| Crystal | Symmetry | Method | Result | experiment |
|---|---|---|---|---|
| Au₃RuNb₁₂ | Pmmm | r²SCAN | average Bader charge of Nb 0.60 e; average Bader charge of Ru -1.70 e; average Bader charge of Au -1.82 e | - |
| Sc2Hf3TaN6 | C2/m | r²SCAN | number of electrons in occupied 2p states per N atom 4.2; occupied N 2p band centre relative to EF -5.54 eV | - |
| YZnAl4 | Cmcm | r²SCAN | mean atomic volume 18.3 Å3/atom | - |
| GaMnBa₂Te₅ | Cmc2₁ | r2SCAN+rVV10 | E_f -1.14 eV atom⁻¹ | - |
| PuMgTlCl₆ | P-31c | r2SCAN+rVV10 shifted to the HSE06 gap | n∞ 1.70; high-frequency dielectric constant 2.89; 589 nm refractive index 1.72; birefringence Δn at long wavelengths 0.024; Δn at 589 nm 0.026; Abbe number Vd 46 | - |
| gallium arsenate | I-4 | r²SCAN | energy above the convex hull 15 meV per atom; energy of cohesion 4.48 eV atom⁻¹; density ρ 3.57 g/cm^3 | GaAsO4 (hexagonal, P3121): density 4.2 g/cm³ (calculated from X-ray cell) |
| double perovskite AgCs₂AsCl₆ | - | r2SCAN+rVV10 | CBM effective mass 0.36 m_0 | - |
| SnZn₂Ir₄Mg | P4/mmm | r²SCAN | imaginary part of the interband dielectric function at 3 eV 12; imaginary part of the interband dielectric function at 5 eV 6.6 | - |
| Ge2Ta2O8(SO4) | Cc | r²SCAN | CBM effective mass 9.10 m_0 | - |
| Eu5Bi3 | P63/mcm | r2SCAN+rVV10 | Eu spin moment magnitude (with SOC) 6.93 μB; net spin moment with SOC 35.97 μB per formula unit | - |
| Cu₂PbCs₂Cl₆ | C2/m | HSE06 | computed electronic band gap 3.26 eV | - |
| RbBC4N4 | I41/a | r²SCAN | mean atomic volume 18.6 Å3/atom | - |
| MnMoY₂Si₂C | Cm | r²SCAN | g(EF) 0.43 per eV per atom | - |
| BiPd₆Ba₂Te | C2/m | r2SCAN+rVV10 | N(EF) including spin-orbit coupling 0.37 per eV per atom | - |
| Tl₂SnP₂O₈ | P-3 | r²SCAN | shortest P–O distance 1.52 Å; shortest Sn–O distance 2.04 Å; shortest Tl–O distance 2.88 Å | - |
| SnInMgLa | Pmmm | r²SCAN | shortest La–Sn distance 3.31 Å; shortest Mg–In distance 3.31 Å | - |
| ordered AgTe₀.₅S₁.₅ | C2/c | r²SCAN | g(EF) 0.033 per eV per atom | - |
| hexagonal-diamond germanium | P6₃/mmc | r²SCAN | Pugh's ratio B/G 1.29; vl 5.23 km/s; transverse speed of sound 3.23 km/s; mean sound speed 3.57 km/s; Debye temperature 374 K; minimum lattice thermal conductivity 0.81 W/m·K | Ge (Fd-3m): longitudinal speed of sound 5.41 km/s, transverse speed of sound 3.18 km/s (298 K, quasi-isotropic); Ge (diamond type, Fd-3m): Debye temperature 360 K |
| antimony selenobromide | Pnma | r2SCAN+rVV10 | mean atomic volume 28.9 Å3/atom | - |
| SnInPd₂Ba | P4/nmm | r²SCAN | CIE 1976 lightness 84; CIE 1976 a* coordinate -5; CIE b* 25; C* value in CIELAB color space 25 | - |
| UBaS₃ | Pnma | r2SCAN+rVV10 | average Bader charge of Ba 1.52 e; average Bader charge of U 2.12 e; average Bader charge of S -1.22 e | - |
| PtIrMg₆Sr₂ | Fm-3m | r²SCAN | E_f -0.35 eV atom⁻¹ | - |
| Zn₂AgNb | P4/mmm | r²SCAN | orbital-resolved DOS at EF for Nb 4d (eV⁻¹ per Nb atom) 0.79; orbital-resolved DOS at EF for Ag 4d (eV⁻¹ per Ag atom) 0.038; orbital-resolved DOS at EF for Zn 3d (eV⁻¹ per Zn atom) 0.011 | - |
| NbThC₂ | Pnma | r²SCAN | shortest Nb–C distance 2.19 Å; shortest Th–C distance 2.60 Å | - |